DFT results

Within mBEEF, Ru2HfGe2 in I4/mmm is found to have a density of states within about 0.2 eV of the Fermi energy of 0.297 states/eV per atom. Within BLYP, TaVN₂ in Pmm2, no. 25 (remark: doubtful: it includes the strain energy of another functional's geometry) is found to have an E_f of -1.23 eV atom⁻¹. Within PBEsol, CaCdOSe in P6₃mc, no. 186 (remark: doubtful) is found to have a static k value of 12.7. Within DD-PBE0, BeCdO₂ in I4̄2d, no. 122 is found to have a calculated band gap of 3.23 eV.